First-principles data

compound  symmetry  system  theory  result
Zr<sub>2</sub>Ti<sub>3</sub>Al  P-62c, #190  neutral Ti-on-Zr antisite defect, periodic cell with 36 atoms  PBEsol  electronic DOS in a window of about ±0.4 eV centered on the Fermi energy 1.233 states/eV per atom
W<sub>5</sub>Cr<sub>3</sub>N<sub>8</sub>  P3m1, #156  -  r2SCAN+rVV10  electronic DOS in a window of about ±0.4 eV centered on the Fermi energy 0.397 states/eV per atom; spin polarization ratio near the Fermi energy 18.50 %; maximum local spin moment 1.815 μ_B
Rb<sub>2</sub>KPdF<sub>6</sub>  I4/m, #87  neutral K-on-Rb antisite defect, periodic cell with 30 atoms  r2SCAN  electronic DOS in a window of about ±0.4 eV centered on the Fermi energy 0.286 states/eV per atom
Ta2Mo3  I4/mmm  -  r2SCAN+SOC  electronic DOS in a window of about ±0.4 eV centered on the Fermi energy 0.542 states/eV per atom
L21 TiPd<sub>2</sub>Al  -  -  LDA  electronic DOS in a window of about ±0.4 eV centered on the Fermi energy 0.783 states/eV per atom
Mg3PtPd2Zn3  P-62m  Cd substituting for Zn, 1 in 9  r2SCAN  electronic DOS in a window of about ±0.4 eV centered on the Fermi energy 0.328 states/eV per atom
Y<sub>6</sub>Sb<sub>2</sub>AsTe<sub>3</sub>  P-1, #2  -  r2SCAN+SOC  electronic DOS in a window of about ±0.4 eV centered on the Fermi energy 0.355 states/eV per atom
niobium metal  Im-3m, #229  -  LDA  electronic DOS in a window of about ±0.4 eV centered on the Fermi energy 1.453 states/eV per atom
Ba<sub>2</sub>Sr<sub>2</sub>Ir<sub>2</sub>O<sub>9</sub>  P-3m1, #164  -  PBEsol  electronic DOS in a window of about ±0.4 eV centered on the Fermi energy 0.480 states/eV per atom; spin polarization ratio near the Fermi energy -9.41 %; maximum local spin moment 1.060 μ_B
PtAuGa<sub>2</sub>  P-3m1, #164  -  r2SCAN+SOC  electronic DOS in a window of about ±0.4 eV centered on the Fermi energy 0.338 states/eV per atom
CoNi<sub>3</sub>Cu<sub>2</sub>Al<sub>6</sub>  P4mm, #99  Au substitutional on Ni (site 2 of 3), dopant: Au, 16.7%  PBEsol  electronic DOS in a window of about ±0.4 eV centered on the Fermi energy 0.339 states/eV per atom; spin polarization ratio near the Fermi energy 3.44 %; total spin moment m<sub>s</sub> of the cell 0.583 μ_B; maximum local spin moment 0.319 μ_B
full-Heusler Co<sub>2</sub>FeAl  -  Cd substitutional on Co, site fraction 1/16  PBEsol  electronic DOS in a window of about ±0.4 eV centered on the Fermi energy 0.530 states/eV per atom; spin polarization ratio near the Fermi energy -20.95 %; total spin moment m<sub>s</sub> of the cell 38.56 μ_B; maximum local spin moment 2.748 μ_B
Ba2Pt3PdGa4  C222  Ge substituting for Ga (site 3 of 3), 1 in 12  optB88-vdW  electronic DOS in a window of about ±0.4 eV centered on the Fermi energy 0.542 states/eV per atom
Y<sub>6</sub>SnP<sub>2</sub>S<sub>3</sub>  P-1, #2  neutral S-on-P antisite defect, periodic cell with 36 atoms  optPBE-vdW  electronic DOS in a window of about ±0.4 eV centered on the Fermi energy 0.335 states/eV per atom
RuRh7  Fm-3m  -  SCAN  electronic DOS in a window of about ±0.4 eV centered on the Fermi energy 1.235 states/eV per atom
WRh<sub>3</sub>Al<sub>2</sub>  P4/mmm, #123  -  optPBE-vdW  electronic DOS in a window of about ±0.4 eV centered on the Fermi energy 0.415 states/eV per atom
Sr<sub>5</sub>Cu<sub>3</sub>  Fmmm, #69  Au substitutional on Cu (site 3 of 3), site fraction 1/12  r2SCAN+D4  electronic DOS in a window of about ±0.4 eV centered on the Fermi energy 0.662 states/eV per atom
BaBi<sub>2</sub>As  C2/m, #12  -  r2SCAN  electronic DOS in a window of about ±0.4 eV centered on the Fermi energy 0.242 states/eV per atom; energy relative to the composition-weighted average of BaAs<sub>3</sub> and BaBi<sub>3</sub> in their C2/m forms 66.98 meV/atom
Pd5Zn  P-62m  neutral Pd vacancy (next to 9 Pd and 3 Zn), 36-atom cell  HSEsol  electronic DOS in a window of about ±0.4 eV centered on the Fermi energy 0.825 states/eV per atom
Sr8Sb5Te  I-4  -  PBEsol  electronic DOS in a window of about ±0.4 eV centered on the Fermi energy 0.547 states/eV per atom
Cu<sub>2</sub>Ni<sub>2</sub>Zn<sub>4</sub>SiGe  P2/m, #10  -  PBEsol  electronic DOS in a window of about ±0.4 eV centered on the Fermi energy 0.272 states/eV per atom; Hill-averaged shear modulus G<sub>H</sub> 66.24 GPa; VRH Young's modulus 170.2 GPa; maximum phonon frequency at Γ (simulation cell) 376.3 cm-1; energy relative to the composition-weighted average of CuNiZn<sub>2</sub>Ge and CuNiZn<sub>2</sub>Si in their P2/m forms -1.095 meV/atom; ν (Hill average) 0.285
CrMoCN  P-3m1  -  PBEsol  electronic DOS in a window of about ±0.4 eV centered on the Fermi energy 0.391 states/eV per atom
LaCu<sub>4</sub>AsP<sub>2</sub>  P4/nmm, #129  neutral native Cu interstitial, periodic cell with 32 atoms  r2SCAN+D3(BJ)-ATM  electronic DOS in a window of about ±0.4 eV centered on the Fermi energy 0.144 states/eV per atom
La<sub>2</sub>Ni<sub>3</sub>AlGe<sub>4</sub>  C222, #21  Si substitutional on Ge (site 1 of 3), site fraction 1/12  HSE06  electronic DOS in a window of about ±0.4 eV centered on the Fermi energy 0.310 states/eV per atom